Computed values

When B2O4V (P21, #4) (double counting: following, bands: r2scan, kelvin: 600) is calculated with r²SCAN+DMFT at 600 K, paramagnetic, the DMFT band gap in the paramagnetic phase is 4.2 eV, the largest dynamically screened local magnetic moment along a single axis in the paramagnetic phase (DMFT) is 2.96 μB and the max. local √⟨m_z²⟩ (DMFT) is 3.01 μB.